DFT results

Calculations on the Zr site in siliceous SSZ-35 (STF) with 0 Ge atoms with PBE-D4 yield a BE of H2O of 85.9 kJ/mol, a BE of CH3CN of 112 kJ/mol, a calculated density of 1.75 g/cm3 and a diameter of the largest sphere that can pass through the pores of 4.7 Å.